Simulation summary

Calculations on YSc₄N₅ (Immm) with HSE03 yield a calculated band gap of 0.75 eV.

Calculations on a sheet of ZrSSe (+2% biaxial strain in its plane) with DFT-r2SCAN (remark: doubtful) yield an EA of 5.14 eV.